DFT results

Formula & Space group & System & Functional & Remark & Result \\
\hline
InGaZnO4 in a low-density amorphous state at 5.24 g/cm³ & - & Zn atom (with a share of the trapped electrons; neighbours O at 1.93, 1.97 and 2.09 Å; nearest metal Ga at 2.51 Å; 1.72 Å from the defect) at an O vacancy (charge 0; the missing O was bonded to 1 In, 1 Ga and 1 Zn; nearest metals Ga at 1.5 Å, Zn at 1.7 Å, In at 2.3 Å, Zn at 3.0 Å and Zn at 3.2 Å) & LAK ΔSCF on r2SCAN geometries & not checked against measurements; a learned potential made the glass; the structure isn't a minimum in HSE06 & Zn 2p core-level binding energy shift relative to the Zn average in the defect-free film -0.42 eV \\
bare W(110) & - & reaction Hf(NEtMe)4 → C12H31HfN4* + H* (by C-H scission; Hf(NEtMe)4 = tetrakis(ethylmethylamido)hafnium) at a full inhibitor layer of acetylacetone (enol) (bound by Hacac → C5H7O2* + ½ H2; 2.7 per nm²), 1.48 nm² cell, gas at 10 Pa & transition-state theory on optB88-vdW//r2SCAN+rVV10 & not checked against measurements; a product has no bond to the surface, and might desorb; with estimated vibrations & base-10 logarithm of the reverse rate coefficient in s⁻¹ at 250 °C -0.4 \\
a free-standing (010) film of 6 cation layers cut from polar orthorhombic (Pca21) Hf0.5Zr0.5O2 & - & polar axis c, Hf and Zr in alternate planes, with 2 HCl taken up on each face per 27 Å² cell & one-shot HSE06 on r2SCAN+rVV10 orbitals and geometries & this method missed its lab check; sensitive to the arrangement of H; the k-mesh can miss a band edge & mean bulk-based ionization potential (IP) of the top and bottom surfaces 9.48 eV \\
diamond cubic Si & Fd-3m & As on Si's site next to Zn on Si's site, in its lowest form at each charge & r²SCAN & - & relaxation volume in charge state 0 3.7 Å^3; lowest (most negative or least positive) strain derivative of the formation energy among defect orientations, (001) biaxial tension, q = 0 -60 meV/%; upper bound over defect orientations of the formation energy change per unit tensile biaxial strain in the (001) plane, defect charge 0 -13 meV/%; minimum ∂E_form/∂ε over orientations, uniaxial tension along [110] with lateral relaxation, charge state 0 -43 meV/%; highest slope of formation energy vs. tensile strain among defect orientations, uniaxial stress along [110], charge 0 20 meV/% \\
Sn atom inserted into amorphous AlN & - & +4 charge state, Fermi level at the middle of the gap, averaged over supercells using the most stable site in each & r²SCAN & not checked against measurements; a learned potential made the glass & E_sol (ref. bulk Sn) 5.21 eV; dissolution energy with respect to a free Sn atom 2.08 eV \\
cubic calcium difluoride & - & titanium substituting for calcium (Ti_{Ca}) & HSE & - & Ti–F nearest-neighbour bond length for charge +2 1.88 angstrom; off-center displacement of Ti (charge state +2) 0.25 angstrom; Ti–F nearest-neighbour bond length for charge +1 2.13 angstrom; off-center displacement of Ti (charge state +1) 0.00 angstrom; Ti–F nearest-neighbour bond length for charge 0 2.29 angstrom; off-center displacement of Ti (charge state 0) 0.00 angstrom \\
non-crystalline In–Ga–Zn oxide with [In]:[Ga]:[Zn] = 2:1:1 & - & In atom (bonded to 6 O; 3.94 Å from the defect) at interstitial H (charge -1; as H on metal; nearest metals Ga at 1.6 Å, In at 2.1 Å, Ga at 2.9 Å, Ga at 3.3 Å and Ga at 3.7 Å) & HSE06 on r2SCAN geometries & such values missed their lab check, which had only other elements; a learned potential made the glass; usually not the lowest form at this charge; includes a lasting rearrangement of the glass & ¹¹⁵In quadrupolar coupling constant C_Q -311 MHz \\
SrCdGe & Pnma, No. 62 & after r2SCAN structural relaxation, unit cell with b < a < c & r2SCAN + SOC + Boltzmann transport with a constant mean free path & the same calculation in r2SCAN missed its lab check; its Fermi surface is small, so slight doping could change this greatly; the mean Hall coefficient's sign depends on the scattering that is assumed & ordinary R_H at 295 K (H ∥ a, low-field limit, negative if electron-like) -65.7 ×10⁻¹⁰ m³/C; 295 K ordinary Hall coeff. (low field, B along b, − for electrons, + for holes) -42.3 ×10⁻¹⁰ m³/C; low-field ordinary Hall coefficient R_H at 295 K for B ∥ c -20.0 ×10⁻¹⁰ m³/C; ordinary Hall coefficient R_0 in the weak-field limit at 295 K, averaged over directions (negative for electron-like carriers) -42.6 ×10⁻¹⁰ m³/C \\
one Ti atom on free-standing monolayer h-BN with a V_B + 3 O complex (single B vacancy, 3 rim atoms replaced by O) & - & - & rev-vdW-DF2 on r2SCAN+rVV10 geometries & not checked against measurements & cross-layer diffusion barrier starting at the landing site 2.15 eV \\
a-Al2O3 slab with 7.2 surface OH per nm² & - & reaction Mo(CO)6 → Mo(CO)5* + CO at a full inhibitor layer of HCOOH (bound by HCOOH + OH* → CHO2* + H2O; 4.5 per nm²), less one molecule per cell,, 1.11 nm² slab cell, gas phase at 10 Pa & transition-state theory on optB88-vdW//r2SCAN+rVV10 & not checked against measurements; one patch of a glass that a learned potential made; the slab has a lower form; with estimated vibrations & log10 of the site-normalised net rate (s⁻¹) at 150 °C, parallel reactions not considered -8.3; log10 of the site-normalised net rate (s⁻¹) at 250 °C, parallel reactions not considered -6.7; log10 of the site-normalised net rate (s⁻¹) at 350 °C, parallel reactions not considered -5.5 \\
bixbyite In2O3 & Ia-3 & interstitial H next to interstitial O, in its lowest form at each charge & HSE & not checked against measurements & (+1/-1) CTL above the VBM 1.90 eV; pressure derivative of the (+1/-1) level position above the valence-band maximum 1 meV/GPa; d(E_C − E_T)/dp, +1/-1 level 36 meV/GPa \\
CH3CH2C(C)O_ads on molybdenum (321) & - & - & optB88-vdW//rev-vdW-DF2 & the same calculation in rev-vdW-DF2 missed its lab check & formation energy taking CH4(g), H2O(g) and H2(g) as reference states 1.62 eV \\
hydroxylated monoclinic ZrO2(-111), with 4.5 bridging OH per nm² & - & reaction BuSH → SBu* + H* (by S-H scission; BuSH = butanethiol), 1.33 nm² cell, gas at 10 Pa & transition-state theory on HSE06-D3(BJ)//r2SCAN+rVV10 & r2SCAN+rVV10 missed its lab check on sticking probabilities; includes a rearrangement of the surface; the product can fall back, so it assumes a further step that takes 1 s & log10 of the site-normalised net rate (s⁻¹) at 150 °C, parallel reactions not considered 1.4; log10 of the site-normalised net rate (s⁻¹) at 250 °C, parallel reactions not considered -0.1; log10 of the site-normalised net rate (s⁻¹) at 350 °C, parallel reactions not considered -2.3; log10 of the site-normalised net rate (s⁻¹) at 450 °C, parallel reactions not considered -3.9 \\
C (carbon) & Fd-3m, No. 227 & substitutional lead (Pb_{C}) & HSE & spin-orbit coupling matters here, and is left out; not converged with the cell's size; the host's gap may be too narrow & (+1/0) CTL above the VBM 0.23 eV; (+1/0) CTL below the CBM 5.07 eV \\
Se + Sr system (two neutral atoms in free space) & - & lowest-lying electronic state obtained & scalar-relativistic r2SCAN & - & HOMO energy at 0.7 Å -4.03 eV; HOMO energy at 0.8 Å -3.42 eV; HOMO energy at 0.9 Å -2.80 eV; HOMO energy at 1 Å -2.22 eV; HOMO energy at 1.1 Å -3.00 eV; HOMO energy at 1.2 Å -2.96 eV \\
rutile magnesium difluoride & P42/mnm, No. 136 & molybdenum substituting for magnesium (Mo_{Mg}), chemical potentials referenced to the elemental phases & r2SCAN with HSE06 band edges & not checked against measurements & formation energy with the Fermi level at midgap 4.74 eV; favored charge state for the Fermi level at the gap center 1 e \\
Nb2B3 & Cmcm & - & HSE & not checked against measurements & a-axis ρ₀λ figure of merit in the constant-mean-free-path approximation 10.8 ×10⁻¹⁶ Ω m²; ρ₀λ product along b (constant mean free path approximation) 14.9 ×10⁻¹⁶ Ω m²; resistivity–mean free path product for transport along c, constant-λ approximation 8.74 ×10⁻¹⁶ Ω m²; orientation-averaged ρ₀λ figure of merit in the constant-mean-free-path approximation 10.9 ×10⁻¹⁶ Ω m² \\
gas-phase reaction Ru(nacnac)3 → Ru(nacnac)2 + nacnac & - & nacnac: N,N'-dimethyl-2,4-pentanediiminato & a collision-limit estimate on ωB97M(2)//PBE0-D3(BJ) & not checked against measurements; a ground state's spin is unsure & upper-limit estimate of log10(k_∞ / s⁻¹) at T = 200 °C -13.8; upper-limit estimate of log10(k_∞ / s⁻¹) at T = 300 °C -7.5; upper-limit estimate of log10(k_∞ / s⁻¹) at T = 400 °C -3.0 \\
Rh_2/CoSi2(111) (bare, Si-Co-Si-terminated) & - & energetically lowest form found, including reactive binding to the surface & r2SCAN+rVV10 & this method missed its lab check; it reacts with the surface, and a lower structure may well be missing & energy gain per atom on clustering of isolated adatoms (positive if clustering is favourable) -0.79 eV; energy per atom relative to the bulk metal -0.09 eV; E_b = (E_slab + n E_atom − E_cluster/slab)/n 5.88 eV \\
amorphous Hf2Si2O5N2 & - & reaction Si-O + HF → Si-F + H-O of one molecule with one Si-O bond, at one 1.59 Å bond picked as typical, with the attacked Si bonded to 2 O and 2 N, and the leaving O to 1 Si and 1 Hf at an angle of 171° to the bond & r2SCAN+rVV10 & this method missed its lab check on reaction energies; a learned potential made the glass; other bonds change too; the search is unsure in glasses with a metal; the attacked bond doesn't fully break & Gibbs free energy of reaction at 25 °C with each gas at 1 bar 0.05 eV; Gibbs free energy of reaction at 400 °C with each gas at 1 bar 0.64 eV; Gibbs free energy of reaction at 900 °C with each gas at 1 bar 1.40 eV \\
aqueous Si(OSiH3)2(NH2)-OSiH3 & - & before any attack on the bond shown by the dash & ωB97M-V/SMD//B3LYP-D4 & - & Si-O Wiberg bond order (bond to the leaving group) 0.70; q_IAO(central Si) 1.90 e; charge of the departing O atom in the intrinsic atomic orbital basis -1.02 e; E_HOMO -10.132 eV; LUMO level (possibly a diffuse orbital) 0.751 eV \\
germanium-I & - & substitutional gallium adjacent to substitutional phosphorus (Ga_{Ge}–P_{Ge}), trigonal C_3v center with net charge 0, cell parameters taken from experiment & RPBE & - & mean P–Ge distance over 3 neighbors of the defect P atom in a 64-site cell with one k-point 2.402 angstrom \\
gas-phase dissociative electron attachment e⁻ + TeMe(NCO) → Te(NCO)⁻ + CH3 & - & - & CCSD(T)//ωB97X-D3(BJ) & not checked against measurements & minimum energy thermochemically required for the reaction at 0 K -0.27 eV \\
NiCl2⁻ + C2H4⁺ ion-pair channel of gas-phase NiCl2(C2H4) under electron impact & - & - & ωB97M-V//ωB97X-D3(BJ) & not checked against measurements & minimum energy thermochemically required for the reaction at 0 K 7.87 eV \\